Calculations on gaseous CoCl2Br⁺ (quartet, rearranged, cation of: bromodichlorocobalt) with ωB97X-D3(BJ) yield a zero-point energy of 0.085 eV.

Calculations on the etch step (*Ge)3GeCl + HF(g) → (*Ge)2GeClF + *GeH (HF breaking the Ge-Ge back bond) on Ge(111) with a single chlorine atom chemisorbed on each first-layer germanium atom (1.25 nm² surface cell) with r2SCAN+rVV10 yield a zero-point correction to the activation barrier (from the adsorbed state) of -0.09 eV, a zero-point correction to the transition-state energy (relative to the separated reactants) of -0.06 eV, a zero-point correction to the adsorption energy before reaction of 0.03 eV and a zero-point correction to the reaction energy (from the separated reactants to the product) of 0.01 eV.

With r2SCAN on r2SCAN+rVV10 geometries, we obtain for a C atom (bonded to O and 2 C; one of 2 alike) of intact adsorbed acetylacetone (enol) on a-Al2O3 (7.2 F/nm²) (adsorption density 0.90 nm⁻²) (remark: one small patch, and a learned potential made the glass; the surface is metastable, as it has a lower form; less sure, as electrons probably drifted into a level that the hole pulls down) a Bader charge of C (with the core hole, counting its charge) of -0.34 e and an adsorbate's gain of Bader electrons with the core hole (which overstates the charge transfer) of 0.12.

Calculations on a Ga atom (neighbours O at 1.86, 1.92 and 1.93 Å; nearest metal Zn at 2.87 Å; 1.84 Å from the defect) with the most spin in its sphere at an O vacancy holding one H (charge 0; as H on metal; the missing O was bonded to 2 Ga and 2 Zn; nearest metals Ga at 1.8 Å, Ga at 1.8 Å, Zn at 2.3 Å, Zn at 2.3 Å and Zn at 3.5 Å) in Ga-Zn-O in the amorphous phase (Ga:Zn at. ratio 1:1) with r2SCAN (remark: a learned potential made the glass; this form is never the stable one in HSE06) yield a net s spin on the atom (in its PAW sphere) of 0.149 electrons, a net p spin on the atom (in its PAW sphere) of 0.099 electrons and a net d spin on the atom (in its PAW sphere) of 0.008 electrons.

With r2SCAN, we obtain for a Zn atom (with a share of the trapped electrons; neighbours O at 2.01, 2.01 and 2.26 Å; nearest metal Zn at 2.44 Å; 2.42 Å from the defect) at an O vacancy (charge 0; the missing O was bonded to 1 Ga and 2 Zn; nearest metals Zn at 1.8 Å, Zn at 2.4 Å, Ga at 3.5 Å, Zn at 3.6 Å and Zn at 3.6 Å) in amorphous form of InGaZnO4 (remark: a learned potential made the glass; it may ionize in a larger cell; includes a lasting rearrangement of the glass) a gain of s electrons in the atom's sphere (relative to the same atom without the defect) of 0.07.

Calculations on MoO2Cl2 adsorbed on a full inhibitor layer of acetic acid (bound by AcOH + OH* → C2H3O2* + H2O; 3.4 per nm²) on amorphous SiO2 surface with an OH density of 4.1 nm⁻² (1.45 nm² supercell) with transition-state theory on r2SCAN+rVV10 (remark: not checked against measurements; one patch of a glass that a learned potential made; the slab has a lower form; with estimated vibrations) yield a Arrhenius activation energy of molecular desorption (400 °C) of 0.79 eV, a log10 of the prefactor of molecular desorption in s⁻¹ (400 °C) of 17.8, a log10 of the rate constant of molecular desorption in s⁻¹ (250 °C) of 10.2, a log10 of the rate constant of molecular desorption in s⁻¹ (400 °C) of 11.9 and a log10 of the rate constant of molecular desorption in s⁻¹ (550 °C) of 13.0.

With r2SCAN with HSE06 band edges, we obtain for interstitial Ru in zinc-blende CdS [F-43m] (in the growth that favours it most, with chemical potentials relative to the elements of 0 eV for Ru) (remark: a lower state may be missing; not checked against measurements) a formation energy with Fermi level at valence band top (charge +2) of 0.92 eV, a formation energy with Fermi level at valence band top (charge +1) of 1.91 eV, a formation energy with Fermi level at valence band top (charge 0) of 3.79 eV and a formation energy with Fermi level in mid gap of 2.96 eV.

With RPBE + transition-state theory with a kT/h prefactor, we obtain for an O dangling bond (backed by one Si) near the interface of SiO2 on Si0.75Ge0.25(001) strained to Si (5.3 Å into the amorphous SiO2 from interface 1, total charge 0, reaction: O-H + H′2 → O-H′ + HH′) (remark: one path at one site in one model; the reactants have a lower arrangement; the same calculation in HSE06 missed its lab check) a log10 of the zero-point-corrected forward rate per second (at 125 °C) of -19.2 and a log10 of the zero-point-corrected forward rate per second (at 400 °C) of -5.8.

With HSE06 on r2SCAN geometries, we obtain for a Ga atom (bonded to 5 O; to 6 O without the defect; 2.16 Å from the defect) at an O vacancy holding one H (charge -1; as H on metal; the missing O was bonded to 4 Ga; nearest metals Ga at 1.7 Å, Ga at 2.0 Å, Ga at 2.2 Å, Ga at 2.2 Å and Ga at 3.3 Å) in In-Ga-O in the amorphous phase (In:Ga at. ratio 1:2) (remark: such values missed their lab check; a learned potential made the glass; it may ionize in a larger cell; metals trap two of the electrons, and in HSE06 such forms are almost never as stable as charge +1) a quadrupole coupling C_Q of ⁷¹Ga of -19.2 MHz.

With transition-state theory on r2SCAN+rVV10 with PBEsol's prefactor, we obtain for a single Ru adatom at a B step (with a triangular microfacet) of Ru(0001), with Ti in every third edge site (remark: this method missed its lab check on barriers; the adatom is metastable, as it's lower once it enters or rearranges the surface; the program warned about an electronic state; functionals disagree on its spin; the slab's magnetism may be an artefact; the added element's arrangement is assumed) a rate per path of hopping on the terrace (25 °C) of 230 s⁻¹, a rate per path of hopping on the terrace (100 °C) of 26000 s⁻¹, a rate per path of hopping on the terrace (250 °C) of 5.7e+06 s⁻¹ and a rate per path of hopping on the terrace (400 °C) of 1.1e+08 s⁻¹.

With PBEsol on HSE06 geometries, we obtain for a carbon self-interstitial paired with a carbon self-interstitial in 4H-SiC (4H polytype, charge +1, spin 1/2, about Cs symmetry, nucleus: Si with 4 C at 1.86 to 1.89 Å, 2.8 Å from the atom with the most spin) a net spin on the atom (in its Voronoi cell) of 0.019 electrons.

With optB88-vdW//rev-vdW-DF2, we obtain for Cp/HfN(100) (Hf/N-terminated) (surface cell area 1.03 nm²) (remark: not checked against measurements) a mean formation energy per adsorbate (1.0 per nm², against CH4(g) and H2(g)) of 3.87 eV and a mean formation energy per adsorbate (1.9 per nm², against CH4(g) and H2(g)) of 3.82 eV.

Calculations on a C atom (in C6H18HfN3; bonded to 3 H and N; one of 6 alike) of the adsorbed product of the step Hf(NMe2)4 → Hf(NMe2)3* + NMe2* on bare GaAs(110) (coverage 0.74 per nm²) with HSE06 ΔSCF on r2SCAN+rVV10 geometries (remark: its lab check passed, but had no case like this; the product may have lower forms) yield a core-level C 1s binding energy (from the vacuum level of the adsorbate-free surface, calibrated to one measured line) of 290.64 eV.

With rev-vdW-DF2, we obtain for the elementary step Mo(CH2CCH2)* + * → Mo* + CH2CCH2* on Mo(111) (remark: the saddle has no imaginary mode on a rigid slab) a Mo-C distance in the transition state (breaking bond) of 2.92 Å, a net Bader charge on the adsorbate in the transition state of -1.10 e and a zero-point correction to the forward barrier of -0.04 eV.

Calculations on the anatase polymorph of TiO2 with 1 Ca and 2 Ta incorporated substitutionally at Ti sites for every 8 formula units (space group P1, fully optimized lattice, most stable atomic arrangement found) with r2SCAN+rVV10 (remark: not checked against measurements) yield a mean bond length of Ti of 1.933 Å, an effective coordination number of Ti of 5.5, a mean bond length of Ta of 1.971 Å, an effective coordination number of Ta of 5.9, a mean bond length of Ca of 2.275 Å and an effective coordination number of Ca of 5.7.

With ωB97M-V//ωB97X-D3(BJ), we obtain for the gas-phase dissociative electron attachment e⁻ + Zn(allyl)Me → ZnMe + allyl⁻ (remark: not checked against measurements) a thermochemical threshold energy at 0 K of 1.97 eV.

Calculations on Al0.75Sc0.25N in the flat-layer P6_3/mmc-type hexagonal structure (planarity imposed), 8.33% of cation sites occupied by B (-1% biaxial strain relative to the wurtzite phase's (0001) plane, one Al32Sc12B4N48 SQS cell) with HSE06 on r2SCAN+rVV10 geometries (remark: this method missed its lab check) yield a calculated band gap (counting any defect levels) of 3.08 eV.

Calculations on CHCHCHCHC* → CHCHCCHC* + H* on Co(0001) with RPBE//rev-vdW-DF2 (remark: not checked against measurements) yield a reaction energy (each species adsorbed separately) of 0.22 eV.

Calculations on an interstitial B atom at the commensurate interface between the Si-terminated (111) surfaces of CoSi2 and 3C-SiC (solute coverage 1 atom per 1.10 nm², 9:13 coincidence cell, 13.9° rotation, SiC strained 1.5% and 1.5%) with r2SCAN (remark: this method missed its lab check; an idealized interface, with no sites tried inside the SiC) yield a Rice-Wang change in the work of separation per solute atom (negative if embrittling) (solute on the CoSi2 fracture surface) of 0.93 eV and a change in the work of separation per area (solute on the CoSi2 fracture surface) of 0.14 J/m².

With PBE0-D3(BJ)/SMD//B3LYP-D4 with no outer waters, we obtain for the aqueous conversion of [B(C2O4)(OH)(H2O)] (tetrahedral, singlet, ligand bound by 2 carboxyl O) to [B(C2HO4)(OH)2(H2O)] (tetrahedral, singlet, ligand bound by 1 carboxyl O, protonated at carboxyl O) (balanced by liquid water; ligand, in any protonation state: oxalate) (remark: not checked against measurements) a standard Gibbs energy change at 25 °C of 33.6 kJ/mol.

Calculations on Ba-doped SrTiO3 perovskite (3 Ba replacing Sr per 4 f.u.) (lowest arrangement found, (110) film at -2% biaxial strain, space group Pmm2, pseudocubic axes a ≤ b, single domain at 0 K and fixed strain) with r2SCAN+rVV10 with PBEsol's Born charges and ε∞ (remark: this method missed its lab check; for one orientation of the dopants; the cell is polar, so this may be a frozen ferroelectric's response; r2SCAN+rVV10 missed a lab check of how strain shifts anatase's soft mode; omits the quantum motion that keeps real SrTiO3 non-polar) yield a polarization induced by 1 MV/cm (normal to the film, in the softer sense) of 4.77 μC/cm² and an energy density stored at 1 MV/cm (normal to the film, in the softer sense) of 2.53 J/cm³.

With optB88-vdW on rev-vdW-DF2 geometries, we obtain for an ordered monolayer of the phosphonic acid C4H11O3P (R-PO(OH)2 → RPO3* + H2, R = butyl) on bare (110)-oriented tungsten surface (grafting density 3.54 molecules/nm², 1 per simulation cell) (remark: not checked against measurements; noisy by about 0.05 eV) a work function of the uncoated surface of 5.06 eV.

With LAK + Boltzmann transport with a constant mean free path, we obtain for orthorhombic Sn4Cu4Y3 [Immm, orthorhombic] (r²SCAN geometry, a < b < c setting) (remark: the same calculation in r2SCAN missed its lab check; so anisotropic that a polycrystal's value can lie far from the mean) an ordinary weak-field Hall coefficient at 295 K (negative if electron-like) (field along a) of 6.74 ×10⁻¹⁰ m³/C, an ordinary weak-field Hall coefficient at 295 K (negative if electron-like) (field along b) of 9.50 ×10⁻¹⁰ m³/C, an ordinary weak-field Hall coefficient at 295 K (negative if electron-like) (field along c) of 15.1 ×10⁻¹⁰ m³/C and an ordinary weak-field Hall coefficient at 295 K (negative if electron-like) (averaged over directions) of 10.5 ×10⁻¹⁰ m³/C.

Calculations on gaseous MoOCl with PBE0-D3(BJ) yield a Mo-Cl distance (centre to ligand) of 2.282 Å, a Mo-O distance (centre to ligand) of 1.661 Å, an intrinsic atomic orbital charge on the central Mo of 0.96 e and a Bader charge on the central Mo of 1.43 e.